{"formula": "rutile germanium(IV) oxide", "case": "Cd_Ge defect, charge 0, spin 1, about D2h symmetry, nucleus: Ge with 6 O at 1.84 to 1.91 Å, 3.48 Å from the atom with the most spin, mean of 4 alike", "xc": "PBEsol on HSE06 geometries", "remark": "not a gapped ground state in this method; the isotropic part lacks core polarization", "a_iso(⁷³Ge) [MHz]": 0.86, "anisotropic ⁷³Ge hyperfine coupling constant b (A∥ = a + 2b) [MHz]": -0.14}
{"formula": "diamond-cubic Ge", "sg": "Fd-3m", "case": "W on Ge's site, at the measured lattice, charge -1, spin 1/2, about D2d symmetry, nucleus: Ge with 4 Ge at 2.45 Å, 8.01 Å from the atom with the most spin, mean of 4 alike", "xc": "DD-PBE0 on HSE06 geometries", "remark": "the isotropic part lacks core polarization", "a_iso(⁷³Ge) [MHz]": -0.97, "anisotropic ⁷³Ge hyperfine coupling constant b (A∥ = a + 2b) [MHz]": -0.10}
{"formula": "zincblende SiGe", "case": "vanadium dopant on a silicon site, an ordered alloy, charge -1, spin 1, about Td symmetry, nucleus: Ge with 3 Si at 2.38 to 2.39 Å and 1 V at 2.47 Å, 2.47 Å from the atom with the most spin, mean of 4 alike", "xc": "DFT-HSE06", "remark": "the isotropic part lacks core polarization", "a_iso(⁷³Ge) [MHz]": 24.1, "anisotropic ⁷³Ge hyperfine coupling constant b (A∥ = a + 2b) [MHz]": 1.30}